First-principles data

formula	symmetry	system	method	remark	result
Ga2GeBi	I-42d	(110) facet, 10.6 Å slab	hybrid DFT (HSE06)	-	electronic DOS in a window of about ±0.2 eV centered on the Fermi energy 0.306 states/eV per atom
InGa5Al2N8	P-4m2	neutral N vacancy (next to 1 Al, 2 Ga and 1 In), 32-atom cell	hybrid DFT (HSE06)	-	calculated largest energy gap near the Fermi level 3.066 eV; calculated gap between the highest occupied and lowest unoccupied levels 0.000 eV
V3S4	P63/m	Cl substituting for S (4-fold site), 1 in 16	DFT-LDA	doubtful: it includes the strain energy of another functional's geometry	substitutional energy 0.36 eV
PtGeSb	P21/c	(010) facet, 6.4 Å slab	DFT (PBEsol)	-	electronic DOS in a window of about ±0.2 eV centered on the Fermi energy 0.207 states/eV per atom
TaIr	Pmma	Nb substituting for Ir (site 1 of 2), 1 in 12	DFT (r2SCAN)	-	cell length a 13.77 Å; cell length b 2.921 Å; lattice parameter c 4.795 Å; mean dopant–neighbour distance over the 12 closest atoms 2.885 Å; ΔV/V (per-atom volumes) 1.371 %
TiAlN2	I-42d	substitutional gallium on the aluminum site (Ga_Al), site fraction 1/8	DFT-LDA	-	electronic DOS in a window of about ±0.4 eV centered on the Fermi energy 0.530 states/eV per atom
SrIr2O6	P-31m	substitutional rhodium on the iridium site (Rh_Ir), site fraction 1/6	DFT (PBEsol)	-	electronic DOS in a window of about ±0.4 eV centered on the Fermi energy 0.686 states/eV per atom; electron spin polarization in an energy window around E_F 3.19 %; largest local magnetic moment (spin contribution) 0.561 μB
Be2Hf	P6/mmm	(11-20) surface, 3.8 Å film	SCAN+rVV10	-	E_vac − E_F 4.32 eV
CdHg2Te3	Cc	(010) facet, 13.8 Å slab	hybrid DFT (HSE06)	-	calculated electronic band gap 1.16 eV
V6CrMo3Al2	I4mm	-	SevenNet-l3i5 (machine-learned potential)	-	V/N 14.3 A^3/atom
CdHg4Se3Te2	Cm	neutral mercury vacancy (V_Hg) (site 1 of 4), relative to the pure elements, supercell of 30 atoms	MS0	doubtful: it includes the strain energy of another functional's geometry	defect formation enthalpy ΔH_f 2.01 eV
Cs2RbFeF6	Fm-3m	neutral lithium in an interstitial position (Li_i), 30-site supercell	r2SCAN+rVV10	-	total magnetic moment per cell 14 μB; largest local magnetic moment (spin contribution) 4.067 μB